DFT results

At the r2SCAN+rVV10 level, LuZr (P-6m2) shows an interfacial adhesion work W_adh with α-alumina (0001) (DFT, r²SCAN+rVV10) of 2.81 J/m2 and a wetting ratio W_a/W_c on α-Al₂O₃(0001) from r2SCAN with rVV10 dispersion of 0.86.
At the r²SCAN level, Zn4BeS5 (I-4m2) shows an average volume per atom of 18.5 Å^3/atom.
At the r2SCAN+rVV10 level, RbHoO2 (10-14) (R-3m)/RuAs2 (001) (Pnnm) shows an ideal work of separation of 0.798 J/m2, a smallest cross-interface atomic separation of 1.89 Å and an interface dipole (ID) of -2.85 eV.
At the r2SCAN+rVV10 level, the X2 oxyorthosilicate-type Y2SiO5 (−111)–Ni (111) interface shows a separation between the metal and substrate slabs of 1.75 Å.
At the r2SCAN+rVV10 level, AlPa3 (I4/mmm) shows a DFT (r2SCAN+rVV10) work of adhesion to the aluminum (001) surface of 2.86 J/m2 and a W_ad/W_coh with Al(001) (r²SCAN+rVV10) of 1.168.
According to r2SCAN+rVV10 with HSE06 band edges, the IrGe4 (0001) (P3_121)/MoS2 (0001) (P6_3/mmc) interface (remark: this method failed a lab check: a barrier's change between two metals on one substrate) has a φ_Bn of 0.423 eV and a φ_Bp of 1.02 eV.
At the r2SCAN+rVV10 level, 1L-BN/1L-MoxW1−xS2 (x = 0.25) shows an E_bind of 17.7 meV Å⁻², a separation between the two sheets of 3.40 Å and an interfacial dipole shift of -0.147 eV.
According to r2SCAN+rVV10, 1L-MoSSe (Se side down) on a Mo (110) electrode has a work of separation without relaxation of 1.59 J/m2, a sheet-to-surface distance of 2.49 Å, a contact work function of 4.67 eV and a vacuum-level shift ΔE_vac upon sheet adsorption of 0.498 eV.
At the r2SCAN+rVV10 level, Zr2InN (0001) (P6_3/mmc)/RbIO3 (11-20) (R3m) shows a smallest cross-interface atomic separation of 2.10 Å and an interface dipole (ID) of -0.0103 eV.
According to r2SCAN+rVV10, P-6m2 TaN(10-10) on C2/m Al2O3(100) (remark: this method failed a lab check: work of separation) has an ideal work of separation of 2.07 J/m2.
According to r2SCAN+rVV10 with HSE06 band edges, 1L-GaSe on a CuZn (110) electrode (remark: this method failed a lab check: a barrier's change between two contacts, against spectra) has a φ_Bn of 0.948 eV and a φ_Bp of 2.04 eV.
According to r2SCAN+rVV10, YSi2 (10-11) (P6/mmm)/Cu2ZnGeS4 (001) (I-42m) has a smallest cross-interface atomic separation of 2.29 Å and an interface dipole (ID) of -0.266 eV.
At the r2SCAN+rVV10 level, Pm-3m CoGa(110) on F-43m BP(110) (remark: this method failed a lab check: work of separation) shows an ideal work of separation of 2.10 J/m2.
According to r2SCAN+rVV10, HfO2 (100) (Pca2_1)/Ca3VN3 (100) (Cmcm) has an ideal work of separation of 1.71 J/m2, a smallest cross-interface atomic separation of 2.07 Å and an interface dipole (ID) of 1.77 eV.
At the r2SCAN+rVV10 with HSE06 band edges level, 1L-TiS3 on a Pd (100) electrode (remark: this method failed a lab check: a barrier's change between two contacts, against spectra) shows a φ_Bn of 0.301 eV and a φ_Bp of 0.815 eV.
According to r²SCAN, PdSi on GaSb(001) has a specific interfacial energy of 0.527 J/m2.
According to r2SCAN+rVV10 with HSE06 band edges, Pnma LaYO3(100) on P63/mmc WSe2(0001) has a barrier height for holes going from LaYO3 to WSe2 of -1.55 eV and a barrier height for electrons going from WSe2 to LaYO3 of 3.39 eV.
At the r2SCAN+rVV10 with HSE06 band edges level, 1L-GeI2/1L-GaTe (remark: this method failed a lab check: barrier for holes) shows a barrier height for holes going from GaTe to GeI2 of 0.633 eV.
At the r2SCAN+rVV10 level, Im-3m K(110) on Fm-3m K2S(110), fit 2 shows a smallest cross-interface atomic separation of 3.06 Å and an interface dipole (ID) of 0.420 eV.
At the r2SCAN+rVV10 with HSE06 band edges level, a film of SrSb2O6 (10-12) (P-31m) on Ba2OTe (001) (P4/nmm) shows a barrier height for holes going from SrSb2O6 to Ba2OTe of -2.48 eV and a barrier height for electrons going from Ba2OTe to SrSb2O6 of -0.0406 eV.
At the r2SCAN+rVV10 with HSE06 band edges level, the HfRu (110) (Pm-3m)/HfS2 (0001) (P-3m1) interface (remark: this method failed a lab check: a barrier's change between two metals on one substrate) shows a φ_Bn of 0.220 eV and a φ_Bp of 1.63 eV.
According to a learned potential, on a structure that it relaxed and DFT didn't, Sc3MgN (Pm-3m) (partner: Mg(0001), face: (1 0 0)) has a MLIP work of adhesion W_ad with Mg(0001) (MLIP-relaxed structure, no DFT relaxation) of 1.38 J/m2 and a wetting ratio with the magnesium (0001) surface predicted by a machine-learning force field on a geometry optimised by that force field and not by DFT of 1.07.
At the HSE06 + SOC level, Si0.09375Ge0.8125Sn0.09375/GaAs on GaAs(110) (remark: this method failed a lab check: barrier for electrons) shows a barrier height for electrons going from Si0.09375Ge0.8125Sn0.09375 to GaAs of 0.0945 eV.
According to r2SCAN+rVV10 with HSE06 band edges, the Ru (0001) (P6_3/mmc)/InSbS3 (001) (Pnma) interface (remark: this method failed a lab check: a barrier's change between two metals on one substrate) has a φ_Bn of 0.208 eV and a φ_Bp of 1.94 eV.